DFT results

Q: What does r²SCAN ΔSCF on r²SCAN+rVV10 geometries give for a C atom (bonded to 2 H, C and P) of intact adsorbed BuPO3H2 on dehydrated a-SiO$_2$ (strained, exposed Si sites, 1.4 free OH nm⁻²) (surface coverage 0.69 nm⁻²) (remark: not checked against measurements; one small patch, and a learned potential made the glass; the surface is metastable, as it has a lower form; at best metastable, as a reacted form is lower)?
A: The core-level C 1s binding-energy shift (relative to C bonded to 2 H, C and P in gaseous BuPO3H2) is 1.03 eV, the initial-state part of the C 1s shift (relative to C bonded to 2 H, C and P in gaseous BuPO3H2) is 1.61 eV and the final-state (screening) part of the C 1s shift (relative to C bonded to 2 H, C and P in gaseous BuPO3H2) is -0.58 eV.

Q: What does r²SCAN ΔSCF on r²SCAN+rVV10 geometries give for a C atom (bonded to 3 H and N; one of 6 alike) of intact adsorbed SiH(NMe2)3 on amorphous Al$_2$O$_3$ with 7.2 F atoms/nm² (surface coverage 0.90 nm⁻²) (remark: not checked against measurements; one small patch, and a learned potential made the glass; the surface is metastable, as it has a lower form)?
A: The ΔBE(C 1s) vs. C bonded to 3 H and N in SiH(NMe2)3(g) is 0.87 eV, the initial-state shift ΔE$_{init}$(C 1s) relative to C bonded to 3 H and N in a free SiH(NMe2)3 molecule is 1.67 eV and the final-state (screening) part of the C 1s shift (relative to C bonded to 3 H and N in gaseous SiH(NMe2)3) is -0.80 eV.

Task: estimate the RPBE ΔSCF on r²SCAN+rVV10 geometries result for a C atom (in C6H12; bonded to 3 H and C; one of 2 alike) of reacted 3-hexyne (turned into C6H11 (with H from the slab, on H and Ru)) on Ru(0001), with a full layer of H in fcc hollows (coverage 0.99 per nm²) (remark: not checked against measurements; other products may be lower).
Answer: core-level C 1s binding-energy shift (relative to C bonded to 3 H and C in gaseous hexyne, after adding the adsorbate-free surface's work function) -1.38 eV

Q: What does HSE06 ΔSCF on r²SCAN+rVV10 geometries give for a C atom (bonded to 2 H and 2 C; C-C 1.52 to 1.53 Å) of intact adsorbed BuPO3H2 on hydroxylated monoclinic HfO2(-111), with 2.3 terminal OH and 2.3 bridging OH per nm² (coverage 0.76 per nm²) (remark: not checked against measurements; at best metastable, as a reacted form is lower)?
A: The core-level C 1s binding-energy shift (relative to C bonded to 2 H and 2 C in gaseous BuPO3H2, 1.52 and 1.52 Å from its heavy neighbours) is -1.08 eV.

Task: estimate the RPBE ΔSCF on r²SCAN+rVV10 geometries result for a C atom (bonded to N and 2 C; C-N 1.37 Å, C-C 1.41 to 1.45 Å) of intact adsorbed benzotriazole on clean RuAl(110) (surface coverage 1.00 nm⁻²) (remark: not checked against measurements).
Answer: core-level C 1s binding-energy shift (relative to C bonded to N and 2 C in gaseous benzotriazole, 1.38, 1.40 and 1.41 Å from its heavy neighbours, after adding the adsorbate-free surface's work function) -1.53 eV

Task: estimate the PBEsol ΔSCF on r²SCAN+rVV10 geometries result for a C atom (bonded to 3 H and Si; one of 3 alike) of intact adsorbed SiMe3(OMe) on bare TiN(100) (coverage 0.86 per nm²) (remark: not checked against measurements; the hole is probably overscreened in this small cell).
Answer: core-level C 1s binding-energy shift (relative to C bonded to 3 H and Si in gaseous SiMe3(OMe), after adding the adsorbate-free surface's work function) -1.39 eV

Task: estimate the RPBE ΔSCF on r²SCAN+rVV10 geometries result for a C atom (bonded to H and 2 C, and to Mo of the surface; C-C 1.43 to 1.45 Å, C-surface Mo 2.53 Å) of intact adsorbed pyridine on Mo(110) (clean surface) (surface coverage 0.89 nm⁻²) (remark: not checked against measurements).
Answer: core-level C 1s binding-energy shift (relative to C bonded to H and 2 C in gaseous pyridine, 1.39 and 1.39 Å from its heavy neighbours, after adding the adsorbate-free surface's work function) -1.91 eV

Task: estimate the r²SCAN ΔSCF on r²SCAN+rVV10 geometries result for a C atom (in C6H10; bonded to 3 H and C; one of 2 alike) of reacted 3-hexyne (inserted into a surface Si-N bond) on amorphous Si$_3$N$_4$ surface with 4.3 NH$_2$ and 4.3 NH groups per nm² (surface coverage 0.86 nm⁻²) (remark: not checked against measurements; one small patch, and a learned potential made the glass; the surface is metastable, as it has a lower form; other products may be lower).
Answer: core-level C 1s binding-energy shift (relative to C bonded to 3 H and C in gaseous hexyne) -1.65 eV, initial-state part of the C 1s shift (relative to C bonded to 3 H and C in gaseous hexyne) -0.42 eV and final-state (screening) part of the C 1s shift (relative to C bonded to 3 H and C in gaseous hexyne) -1.23 eV

Q: What does RPBE ΔSCF on r²SCAN+rVV10 geometries give for a C atom (bonded to 3 F, and to Ir of the surface) of intact adsorbed CF3 on Ir(111) (clean surface) (surface coverage 0.98 nm⁻²) (remark: not checked against measurements)?
A: The ΔBE(C 1s) vs. C bonded to 4 H in gas-phase CH$_4$, after adding the work function Φ of the adsorbate-free surface is 3.66 eV.

Task: estimate the r²SCAN ΔSCF on r²SCAN+rVV10 geometries result for a C atom (bonded to H and 2 C, and to Ni of the surface) of intact adsorbed thiophene on clean NiSi(010) slab (Miller indices referred to the Pnma cell with b shortest) (surface coverage 0.89 nm⁻²) (remark: not checked against measurements; the thin slab distorts; the surface is metastable, as it has a lower form).
Answer: core-level C 1s binding-energy shift (relative to C bonded to H and 2 C in gaseous thiophene, after adding the adsorbate-free surface's work function) -1.11 eV, initial-state part of the C 1s shift (relative to C bonded to H and 2 C in gaseous thiophene, after adding the adsorbate-free surface's work function) 1.91 eV and final-state (screening) part of the C 1s shift (relative to C bonded to H and 2 C in gaseous thiophene, after adding the adsorbate-free surface's work function) -3.02 eV

Q: What does PBEsol ΔSCF on r²SCAN+rVV10 geometries give for a C atom (in C4H10Ga; bonded to 3 H and C; one of 2 alike) of reacted GaEt3 (split into C4H10FGa (with F from the slab, with no bond to the surface) and C2H5 (on Si)) on Si(100)-(2×1):F with F–Si–Si–F dimers (surface coverage 0.85 nm⁻²) (remark: not checked against measurements; other products may be lower)?
A: The shift in carbon 1s binding energy from that of carbon bonded to 3 H and one C in gaseous triethylgallium (TEG) is 0.17 eV.

Q: What does PBEsol ΔSCF on r²SCAN+rVV10 geometries give for a C atom (bonded to 3 H and N; one of 2 alike) of intact adsorbed Me2NNH2 on Cu(111) (clean surface) (surface coverage 1.14 nm⁻²) (remark: not checked against measurements; the hole is probably overscreened in this small cell)?
A: The core-level C 1s binding-energy shift (relative to C bonded to 3 H and N in gaseous Me2NNH2, after adding the adsorbate-free surface's work function) is -0.31 eV.

Q: What does PBEsol ΔSCF on r²SCAN+rVV10 geometries give for a C atom (bonded to H, N and C, and to W of the surface; one of 2 alike) of intact adsorbed pyrrole on bare W(110) (coverage 0.88 per nm²) (remark: not checked against measurements)?
A: The core-level C 1s binding-energy shift (relative to C bonded to H, N and C in gaseous pyrrole, after adding the adsorbate-free surface's work function) is -0.99 eV.

Q: What does HSE06 ΔSCF on r²SCAN+rVV10 geometries give for a C atom (bonded to H, N and C; one of 2 alike) of intact adsorbed pyridine on OH-terminated amorphous InGaZnO$_4$ (6.9 OH nm⁻²) (surface coverage 0.86 nm⁻²) (remark: not checked against measurements; one small patch, and a learned potential made the glass; the surface is metastable, as it has a lower form; a bond of the surface opens)?
A: The core-level C 1s binding-energy shift (relative to C bonded to H, N and C in gaseous pyridine) is -0.29 eV.